| Compound | Symmetry | System | Method | Remark | Result |
|---|---|---|---|---|---|
| amorphous SiO2 with 4.1 OH per nm² | - | reaction O-H* + Mo(cht)(CO)3 → O-Mo(CO)3(cht·H)* (Mo(cht)(CO)3 = tricarbonyl(cycloheptatriene)molybdenum) at a full inhibitor layer of acetic acid (bound by AcOH + OH* → C2H3O2* + H2O; 3.4 per nm²), 1.45 nm² cell, gas at 10 Pa | transition-state theory on HSE06-D3(BJ)//r2SCAN+rVV10 | not checked against measurements; one patch of a glass that a learned potential made; the product can fall back, so it assumes a further step that takes 1 s; the slab has a lower form; with estimated vibrations | log10 of the net rate per site in s⁻¹, ignoring competing reactions (150 °C) -26.9; log10 of the net rate per site in s⁻¹, ignoring competing reactions (250 °C) -24.5; log10 of the net rate per site in s⁻¹, ignoring competing reactions (350 °C) -22.8 |
| La–Ce co-doped polar o-phase ZrO$_{2}$ (Pca2_1) with La on 12.5% and Ce on 6.25% of cation sites, compensated by vacancies on 3.12% of O sites | - | stress-free, one Zr$_{26}$La$_{4}$Ce$_{2}$O$_{62}$ SQS, monodomain, 1 = long axis, 3 = polarization direction with fluorite as the nonpolar reference | HSE06 hybrid DFT | not checked against measurements; the polar phase is strongly distorted | elastic constant C11 298 GPa; elastic constant C22 366 GPa; elastic constant C33 366 GPa; elastic constant C23 129 GPa; elastic constant C13 99 GPa; elastic constant C12 112 GPa |
| substitutional Si on the Co site 1.9 Å beneath the Co/Si-terminated (110) surface of CoSi$_{2}$ | - | - | rev-vdW-DF2 | metastable, as a structure with a displaced host atom lies lower | height of Si above the clean surface's top atoms -1.80 Å; displacement of Si from the lattice site 0.13 Å; distance from Si to the nearest Si 2.47 Å; Bader charge of Si -0.60 e; largest displacement of a host atom 0.34 Å |
| wurtzite-type AlN with gallium substituted on 12.5% and lutetium on 12.5% of the cation sites | - | zero pressure, one Al$_{36}$Ga$_{6}$Lu$_{6}$N$_{48}$ SQS | DFT-LDA | - | static permittivity perpendicular to c (at fixed strain) 8.95; static permittivity along c (at fixed strain) 10.66 |
| a parallel bilayer of WS2 in AbA BcB stacking | - | sites lettered from the bottom, anions in capitals, doped by two symmetric gates, carriers at 300 K, atoms held fixed, steps are vacuum above minus below, each extrapolated to the plane midway between the outermost atoms | rev-vdW-DF2 with spin-orbit coupling | the same calculation in r2SCAN+rVV10 missed its lab check | electrostatic potential step with 3×10¹³ holes per cm² -42.2 mV; electrostatic potential step with 1×10¹³ holes per cm² -53.8 mV; electrostatic potential step with 0.3×10¹³ holes per cm² -58.5 mV; electrostatic potential step with no carriers -60.7 mV; electrostatic potential step with 0.3×10¹³ electrons per cm² -54.2 mV; electrostatic potential step with 1×10¹³ electrons per cm² -41.6 mV |
| free-standing (001) slab of polar orthorhombic (Pca21) ZrO$_{2}$ with 6 cation layers | - | P along [001], 1×2 supercell, 2 each of OH⁻ on the (+) polar surface and H⁺ on the (−) polar surface, Zr-site doping with 2 Al plus 1 O vacancy per 53 Å² supercell, Al in cation layer 1 counted from the (−) surface | LDA on r2SCAN+rVV10 geometries | not checked against measurements; includes a lasting rearrangement of the host | solution energy (taking up corundum and giving off monoclinic ZrO2) 0.075 eV per Al |
| Ru substituting for Al at the coincidence interface of RuAl(110) with N-terminated TiN(111) | - | one antisite atom per 1.64 nm², matched at 13:21 surface cells, rotated by 11.3°, TiN strained by 1.7% and -1.2% | RPBE | not checked against measurements; an idealized interface, with no sites tried inside the TiN | segregation energy from a substitutional site in bulk RuAl (negative if bound) (most stable site) -0.15 eV |
| pyridine adsorbed on β-Si3N4(0001) with 6.0 NH2 and 6.0 NH per nm² | - | molecularly adsorbed at 0.67 per nm² | CCSD(T)-corrected RPA+rSE//r2SCAN+rVV10 | not checked against measurements | adsorption energy (negative if bound) -0.37 eV |
| reaction CoCp(CO)* → Co(Cp)* + CO* on Al/Co-terminated CoAl(110) | - | - | optB88-vdW//rev-vdW-DF2 | this method puts whole depositions too far uphill | reaction energy (each species adsorbed separately) -0.36 eV |
| dissociative ionization of gaseous AlCl(OSiH3) into Al(OSiH3) + Cl⁺ + 2 e⁻ by electron impact | - | - | ωB97M-V//ωB97X-D3(BJ) | not checked against measurements | thermochemical threshold energy at 0 K 15.79 eV |
| peroxo defect of charge +2 arising from hole self-trapping in noncrystalline In-Zn oxide (In:Zn molar ratio 2:1) | - | on atoms within a few Å of an O site at the top of the valence band, originally bonded to Zn at 1.90 Å, Zn at 2.06 Å, In at 2.19 Å, In at 2.34 Å | DD-PBE0 | a learned potential made the glass; not checked against measurements, and a related check on crystals missed; a single hole may be bound too weakly; one site in one model | effective correlation energy U -1.06 eV |
| gas-phase reaction InH2(NEt2) → InH3 + EtN=CHMe | - | - | r2SCAN-D4//PBE0-D3(BJ) | not checked against measurements | activation enthalpy at 298 K (one step) 107.6 kJ/mol |
| the reaction Ti(NH2)I2* → Ti(NH)I2* + H* on N/Ti-terminated TiN(100) | - | - | harmonic transition-state theory on optB88-vdW//rev-vdW-DF2 | the same calculation in rev-vdW-DF2 missed its lab check on barriers | log10 of the forward rate constant in s⁻¹ (200 °C) 3.4; log10 of the forward rate constant in s⁻¹ (300 °C) 5.0; log10 of the forward rate constant in s⁻¹ (400 °C) 6.2; log10 of the backward rate constant in s⁻¹ (300 °C, per site at unit coverages) 6.2 |
| CF$_{4}$ on the 2×1 reconstructed Si(100) surface terminated by one F per dimer atom | - | molecularly adsorbed at 0.85 per nm² | RPBE-D3//r2SCAN+rVV10 | not checked against measurements | adsorption energy (negative if bound) -0.06 eV |
| am-Ga$_{2}$O$_{3}$ | - | Ga atom (neighbours O at 1.86, 1.86, 1.97 and 2.01 Å; nearest metal Ga at 2.66 Å; 1.8 Å from the defect) at an O vacancy holding one H (charge 0; as H on metal; the missing O was bonded to 3 Ga; nearest metals Ga at 1.2 Å, Ga at 1.8 Å, Ga at 2.5 Å, Ga at 3.1 Å and Ga at 3.2 Å) | HSE06 on r2SCAN geometries | not checked against measurements; a learned potential made the glass; this method's Ga and In couplings were 30 to 70% too small in two measured radicals; the isotropic part lacks core polarization; this form is never the stable one in HSE06 | isotropic ⁶⁹Ga hyperfine coupling 411 MHz; principal ⁶⁹Ga hyperfine value (smallest in size) 378 MHz; principal ⁶⁹Ga hyperfine value (middle in size) 384 MHz; principal ⁶⁹Ga hyperfine value (largest in size) 472 MHz |
| amorphous indium-zinc oxide (1:3 In:Zn) | - | O atom (bonded to 2 In and 1 Zn; to 2 In and 2 Zn without the defect; 2.30 Å from the defect) at an O vacancy holding two H (charge +2; as one H on metal and a hydroxyl; the missing O was bonded to 3 In and 1 Zn; nearest metals Zn at 2.1 Å, In at 2.1 Å, In at 2.2 Å, In at 2.7 Å and Zn at 2.8 Å) | r2SCAN meta-GGA | such values missed their lab check; a learned potential made the glass; the sign means little, as η is near 1 | quadrupole coupling C_Q of ¹⁷O 2.72 MHz; field-gradient asymmetry η 0.92 |
| a-HfO$_{2}$ with an OH site density of 6.7 sites/nm² | - | reaction O-H* + SiMe(NMe2)3 → O-SiMe(NMe2)2* + HNMe2 (SiMe(NMe2)3 = tris(dimethylamino)(methyl)silane), at a gas pressure of 10 Pa, in a 1.19 nm² simulation cell | transition-state theory on rev-vdW-DF2//r2SCAN+rVV10 | not checked against measurements; one patch of a glass that a learned potential made | Arrhenius activation energy of desorption of the gaseous product (250 °C) 0.39 eV; log10 of the rate constant of desorption of the gaseous product in s⁻¹ (250 °C) 12.2 |
| cubic HfN (hafnium mononitride) | Fm$\bar{3}$m, #225 | Co diffusion by exchange with a vacancy, on the Hf sublattice, in a pair with one Hf vacancy | RPBE on r2SCAN geometries | not checked against measurements | solute-vacancy binding energy (positive if they attract) 0.07 eV |
| gaseous PhCHO⁻ | - | doublet, anion of: benzaldehyde | ωB97X-D3(BJ) | - | C-O bond length 1.264 Å; shortest C-H bond length 1.094 Å; longest C-H bond length 1.122 Å; shortest C-C bond length 1.383 Å; longest C-C bond length 1.440 Å |
| CCOH_ads on ruthenium (10$\bar{1}$1) | - | - | RPBE//rev-vdW-DF2 | the same calculation in rev-vdW-DF2 missed its lab check | formation energy (against CH4(g), H2O(g) and H2(g)) 2.98 eV |
| isolated He⁰–B⁰ atom pair | - | state: lowest found, energy reference: free atoms | scalar-relativistic ωB97M-V | not checked against measurements | interaction energy (0.05 Å apart) 2222.9 eV; interaction energy (0.07 Å apart) 1445.2 eV; interaction energy (0.1 Å apart) 892.0 eV; interaction energy (0.125 Å apart) 650.0 eV; interaction energy (0.15 Å apart) 496.9 eV; interaction energy (0.2 Å apart) 317.5 eV |
| Si at the Σ5 (310)[001] symmetric tilt grain boundary in bcc W | - | one solute atom per 0.79 nm² | DFT (PBEsol) | only its sign in r2SCAN was checked against measurements | Rice-Wang change in the work of separation per solute atom (negative if embrittling) (solute at its most stable site on either fracture surface) -1.55 eV |
| In-Ga-Zn oxide (amorphous, 1:1:4 metal atomic ratio) | - | O atom (bonded to 1 Ga and 3 Zn; 2.84 Å from the defect) at an O vacancy (charge 0; the missing O was bonded to 1 In and 3 Zn; nearest metals Zn at 1.5 Å, Zn at 1.7 Å, Zn at 1.8 Å, In at 2.3 Å and Zn at 3.3 Å) | HSE06 on r2SCAN geometries | such values missed their lab check; a learned potential made the glass | quadrupole coupling C_Q of ¹⁷O -2.85 MHz |
| substitutional Sb at the Ni site 1.7 Å below the Ni/Si-terminated NiSi(111) surface | - | b < a < c setting, Sb relaxes off-site | rev-vdW-DF2 | a host atom moved far off its site; metastable, as the impurity lies over 1 eV lower away from the site | height of Sb above the clean surface's top atoms -0.74 Å; displacement of Sb from the lattice site 1.01 Å; distance from Sb to the nearest Si 2.64 Å; distance from Sb to the nearest Ni 2.64 Å; Bader charge of Sb 0.10 e; largest displacement of a host atom 1.26 Å |